{"compound": "amorphous Al2O3 with 7.2 OH per nm²", "system": "reaction [C2H3O2]* + Mo(cht)(CO)3 → [C2H3O2]Mo(cht)(CO)2* + CO (Mo(cht)(CO)3 = tricarbonyl(cycloheptatriene)molybdenum) at a full inhibitor layer of acetic acid (bound by AcOH + OH* → C2H3O2* + H2O; 5.4 per nm²), 1.11 nm² cell", "method": "optB88-vdW//r2SCAN+rVV10", "remark": "not checked against measurements; one patch of a glass that a learned potential made; the reference layer relaxed to a lower form; the slab has a lower form", "reaction energy (from the separated reactants to the adsorbed products) [eV]": 0.33, "reaction energy (from the separated reactants to the separated products) [eV]": 0.65}
{"compound": "gas-phase reaction GaH2(nPr) → GaH3 + propene", "method": "r2SCAN-D4//PBE0-D3(BJ)", "remark": "not checked against measurements", "reaction enthalpy at 298 K [kJ/mol]": 104.5}